clean (001) face of TiSi$_{2}$ in the C54 structure, surface Ti atom (bonded to H and 8 Si, and to C and Co of the adsorbate; level with the adsorbate-free surface's top heavy atom) beside intact adsorbed CoCp2, areal coverage of 0.64 per square nanometer by PBEsol ΔSCF on r2SCAN+rVV10 geometries (remark: its lab check passed, but had no case like this; the thin slab distorts; the surface is metastable, as it has a lower form; partly dissociated, with a bond stretched by over 18%) -> core-level Ti 2p3/2 binding-energy shift (relative to the substrate's own line) 0.52 eV
bare, unpassivated (100) TiN, surface Ti atom (bonded to 5 N, and to O of the adsorbate; 0.1 Å below the adsorbate-free surface's top heavy atom) beside intact adsorbed AlMe2(OiPr), areal coverage of 0.86 per square nanometer by r2SCAN ΔSCF on r2SCAN+rVV10 geometries (remark: its lab check passed, but had no case like this) -> core-level Ti 2p3/2 binding-energy shift (relative to the substrate's own line) 0.20 eV, initial-state part of the Ti 2p3/2 shift (relative to the substrate's own line) 0.28 eV, final-state (screening) part of the Ti 2p3/2 shift (relative to the substrate's own line) -0.08 eV